First-principles data

Calculations on Ba2RhPd3Sn4 (P-4m2) with r2SCAN yield a R(450 nm) of 40 %, a R(550 nm) of 59 %, a R(633 nm) of 62 % and a R(650 nm) of 62 %.
Calculations on SrAlAs (Pnma) with r²SCAN+rVV10 yield a R(450 nm) of 42 %, a R(550 nm) of 41 %, a R(633 nm) of 39 % and a R(650 nm) of 39 %.
With r2SCAN, we obtain for La2Pd6AsP (Pmmn) a R(450 nm) of 42 %, a R(550 nm) of 49 %, a R(633 nm) of 49 % and a R(650 nm) of 49 %.
Calculations on TlCrBrCl2 (P4/mmm) with r²SCAN+U+rVV10 yield a R(450 nm) of 11 %, a R(550 nm) of 7 %, a R(633 nm) of 4 % and a R(650 nm) of 4 %.
With r2SCAN, we obtain for MnFeCo2 (P4/mmm) a R(450 nm) of 55 %, a R(550 nm) of 53 %, a R(633 nm) of 54 % and a R(650 nm) of 54 %.
With r2SCAN, we obtain for KYB12 (Fm-3m) a R(450 nm) of 33 %, a R(550 nm) of 35 %, a R(633 nm) of 31 % and a R(650 nm) of 30 %.
Calculations on AgTe3 (Im-3m) with r²SCAN+rVV10 yield a R(450 nm) of 49 %, a R(550 nm) of 85 %, a R(633 nm) of 89 % and a R(650 nm) of 89 %.
Calculations on ZrRhPd (Cm) with r2SCAN yield a R(450 nm) of 51 %, a R(550 nm) of 51 %, a R(633 nm) of 54 % and a R(650 nm) of 54 %.
With r2SCAN, we obtain for Hf7As2P2 (Imm2) a R(450 nm) of 45 %, a R(550 nm) of 48 %, a R(633 nm) of 50 % and a R(650 nm) of 51 %.
Calculations on Y3Pt4Si4 (Immm) with r2SCAN yield a R(450 nm) of 28 %, a R(550 nm) of 43 %, a R(633 nm) of 45 % and a R(650 nm) of 46 %.
With r2SCAN, we obtain for CaPtIn4 (Cmcm) a R(450 nm) of 63 %, a R(550 nm) of 66 %, a R(633 nm) of 66 % and a R(650 nm) of 66 %.
With r2SCAN, we obtain for MgPd3B (Cm) a R(450 nm) of 49 %, a R(550 nm) of 48 %, a R(633 nm) of 52 % and a R(650 nm) of 53 %.